First-principles data

r2SCAN+rVV10 run on AlN glass, reaction Al-N + H2S → Al-SH + H-N of one molecule with one Al-N bond, at one 1.84 Å bond picked for a low transition state, with the attacked Al bonded to 4 N, and the leaving N to 4 Al at angles of 87°, 119° and 125° to the bond, in the product (remark: a learned potential made the glass; other bonds change too; the attacked bond doesn't fully break) finished: distance of the departing nitrogen atom from the attacked aluminum atom = 1.87 Å, distance from the molecule-derived S to the attacked Al site = 2.28 Å, S–H distance (S from the molecule, H the transferred atom) = 2.87 Å, distance between the leaving N and the transferred H = 1.03 Å